First-principles data

At the DFT-HSE06 level, a Ga dopant on a Si site in low quartz (SiO$_{2}$) (N↑ − N↓ equivalent to 1 μB at q = 0 and 0 μB at q = -1) shows a charge-state transition level (0/-) referenced to the VBM of 1.39 eV and a charge-state transition level (0/-) under the CBM of 6.43 eV. According to DD-r²SCAN, B on C's site next to interstitial O in 4H-SiC (space group P63mc) (in its lowest form at each charge) (remark: not checked against measurements) has a charge-state transition level (2+/+) referenced to the VBM of 0.17 eV, a pressure coefficient of the energy separation from the VBM up to the (+2/+1) level of 3 meV/GPa and a pressure derivative of the (+2/+1) level depth below the conduction-band minimum of 0 meV/GPa. According to r²SCAN with HSE06 band edges, Pt on Cu's site in Cu2O (space group Pn-3m) (remark: not converged with the cell's size; spin-orbit coupling matters here, and is left out; less sure for a partly filled d or f shell) has a charge-state transition level (+/0) referenced to the VBM of 0.70 eV and a charge-state transition level (+/0) under the CBM of 1.33 eV. At the DFT-HSE06 level, substitutional Ti on the Mo site next to S vacancy in freestanding 2H-MoS$_{2}$ monolayer (remark: such values missed their lab check) shows a charge-state transition level (+/0) referenced to the VBM of -0.02 eV, a charge-state transition level (+/0) under the CBM of 2.24 eV, a (+1/0) charge transition level relative to the vacuum level of -6.39 eV, a charge-state transition level (0/-) referenced to the VBM of 1.01 eV, a charge-state transition level (0/-) under the CBM of 1.21 eV and a (0/-1) charge transition level relative to the vacuum level of -5.37 eV. At the r²SCAN with HSE06 band edges level, Co in an interstitial position in wurtzite BeO (space group P6$_{3}$mc) (remark: a lower state may be missing; less sure for a partly filled d or f shell; an unsure finite-size correction; a charge may not be stable; the host's gap may be too narrow) shows a charge-state transition level (2-/3-) referenced to the VBM of 8.87 eV and a charge-state transition level (2-/3-) under the CBM of 0.70 eV. At the r²SCAN with HSE06 band edges level, Mo on Ta's site in ferroelectric LiTaO3 (space group R3c) (remark: less sure for a partly filled d or f shell; the host's gap is unsure) shows a charge-state transition level (-/2-) referenced to the VBM of 4.13 eV and a charge-state transition level (-/2-) under the CBM of 1.30 eV. According to DFT-r2SCAN, As in an interstitial position in c-Si (lowest-energy configuration for each charge state) has a charge-state transition level (+/0) referenced to the VBM of 0.14 eV, a pressure coefficient of the energy separation from the VBM up to the (+1/0) level of -24 meV/GPa and a pressure derivative of the (+1/0) level depth below the conduction-band minimum of 6 meV/GPa. According to DFT-HSE06, Re replacing one Mo atom in an isolated Janus MoSSe monolayer of 2H type (remark: such values missed their lab check) has a charge-state transition level (+/0) referenced to the VBM of 1.42 eV, a charge-state transition level (+/0) under the CBM of 0.69 eV, a (+1/0) charge transition level relative to the vacuum level of -4.65 eV, a charge-state transition level (0/-) referenced to the VBM of 2.21 eV, a charge-state transition level (0/-) under the CBM of -0.10 eV and a (0/-1) charge transition level relative to the vacuum level of -3.86 eV. At the DFT-HSE06 level, a Na dopant on a Zr site in HfZrO$_{4}$ (space group P2$_{1}$) (ordered alloy) (remark: the host's gap may be too narrow) shows a charge-state transition level (0/-) referenced to the VBM of 1.02 eV, a charge-state transition level (0/-) under the CBM of 4.73 eV, a charge-state transition level (-/3-) referenced to the VBM of 1.49 eV and a charge-state transition level (-/3-) under the CBM of 4.25 eV. According to DFT-r2SCAN, the Zr-H pair (Zr$_{Hf}$–H$_{i}$) in monoclinic HfO$_{2}$ (space group P2$_{1}$/c) (M$_{tot}$ = 1 μ_B at q = 0, M$_{tot}$ = 0 μ_B at q = -1, metastable state at q = -1) (remark: one charge is never the lowest (negative U); one charge would lose its carrier to a band; this method missed its lab check) has a charge-state transition level (0/-) referenced to the VBM of 4.67 eV and a charge-state transition level (0/-) under the CBM of -0.08 eV. At the r²SCAN with HSE06 band edges level, interstitial Ta in Dy2O3 (space group Ia-3) (remark: a lower state may be missing; spin-orbit coupling matters here, and is left out; less sure for a partly filled d or f shell; an unsure finite-size correction; a charge may not be stable; the host's gap may be too narrow) shows a charge-state transition level (4+/3+) referenced to the VBM of 3.08 eV, a charge-state transition level (4+/3+) under the CBM of 2.37 eV, a charge-state transition level (3+/2+) referenced to the VBM of 3.15 eV and a charge-state transition level (3+/2+) under the CBM of 2.31 eV. At the DD-r²SCAN level, N on O's site next to a vacancy of O in theta-Al2O3 (space group C2/m) (in its lowest form at each charge) (remark: its two charges lie on unlike sites or axes; not checked against measurements) shows a charge-state transition level (+/-) referenced to the VBM of 5.19 eV, a pressure coefficient of the energy separation from the VBM up to the (+1/-1) level of -5 meV/GPa and a pressure derivative of the (+1/-1) level depth below the conduction-band minimum of 50 meV/GPa. According to r²SCAN+rVV10 with HSE06 band edges, Ti on Zn's site in ZnTe (space group F-43m) (remark: spin-orbit coupling matters here, and is left out; less sure for a partly filled d or f shell; this method missed its lab check) has a charge-state transition level (+/0) referenced to the VBM of 0.79 eV and a charge-state transition level (+/0) under the CBM of 1.53 eV. According to DD-RSH-CAM, a Ge dopant on an As site in CuAu-I GaAlAs$_{2}$ (ordered alloy) (remark: may be too deep; this method missed its lab check) has a charge-state transition level (0/-) referenced to the VBM of 0.36 eV and a charge-state transition level (0/-) under the CBM of 1.68 eV. At the r²SCAN with HSE06 band edges level, Fe in an interstitial position in α-GaN (remark: a lower state may be missing; less sure for a partly filled d or f shell; an unsure finite-size correction; the host's gap may be too narrow) shows a charge-state transition level (3+/2+) referenced to the VBM of 0.41 eV and a charge-state transition level (3+/2+) under the CBM of 2.80 eV. At the r²SCAN+rVV10+SOC level, an adatom of Ti on the Se face on free-standing monolayer WSSe (Janus 2H) (remark: such values missed their lab check) shows a charge-state transition level (2+/+) referenced to the VBM of -0.53 eV, a charge-state transition level (2+/+) under the CBM of 2.11 eV and a (+2/+1) charge transition level relative to the vacuum level of -5.96 eV.